- 4H-SiC in P63mc, Si on C's site next to interstitial H, 4H polytype, charge 0, spin 1/2, on the hexagonal site of C, about Cs symmetry, nucleus: C with 4 Si at 1.87 to 1.90 Å, 4.78 Å from the atom with the most spin: r²SCAN on HSE06 geometries (remark: this charge is never the stable one; in a test radical the isotropic part was over 25% off the all-electron value) isotropic ¹³C hyperfine coupling a 21.6 MHz, axial ¹³C hyperfine coupling b (A∥ = a + 2b) 3.16 MHz
- diamond (C), Cl on a lattice site, charge -1, spin 1, about C2v symmetry, nucleus: C with 4 C at 1.53 to 1.55 Å, 2.33 Å from the atom with the most spin, mean of 2 alike: HSE06 isotropic ¹³C hyperfine coupling a 9.39 MHz, axial ¹³C hyperfine coupling b (A∥ = a + 2b) 0.82 MHz, net spin on the atom (in its Voronoi cell) 0.017 electrons, net s spin on the atom (in its PAW sphere) 0.003 electrons, net p spin on the atom (in its PAW sphere) 0.006 electrons
- monoclinic HfO₂, pair made of C on the O site and an O vacancy, charge +1, spin 1/2, on the O site with 4 Hf at a mean 2.20 Å and the O site with 3 Hf at a mean 2.08 Å, about C1 symmetry, nucleus: C with 4 Hf at 2.12 to 2.37 Å, part of the defect and with the most spin: PBEsol on HSE06 geometries (remark: this charge is never the stable one) isotropic ¹³C hyperfine coupling a 33.0 MHz, axial ¹³C hyperfine coupling b (A∥ = a + 2b) 52.3 MHz, net spin on the atom (in its Voronoi cell) 0.625 electrons
- beta-Ga₂O₃, C interstitial defect, charge +3, spin 1/2, about Cs symmetry, nucleus: C with 3 O at 1.35 to 1.37 Å, part of the defect and with the most spin: HSE06 (remark: this charge is never the stable one) isotropic ¹³C hyperfine coupling a 335 MHz, axial ¹³C hyperfine coupling b (A∥ = a + 2b) 64.5 MHz, net spin on the atom (in its Voronoi cell) 0.578 electrons, net s spin on the atom (in its PAW sphere) 0.054 electrons, net p spin on the atom (in its PAW sphere) 0.316 electrons
- diamond cubic Si in Fd3̄m, #227, pair made of C on a lattice site and a N interstitial defect, charge 0, spin 1/2, about C1 symmetry, nucleus: C with 4 Si at 1.91 to 2.01 Å, part of the defect, 1.91 Å from the atom with the most spin: DD-PBE0 on HSE06 geometries isotropic ¹³C hyperfine coupling a 29.8 MHz, axial ¹³C hyperfine coupling b (A∥ = a + 2b) 2.35 MHz, net spin on the atom (in its Voronoi cell) 0.032 electrons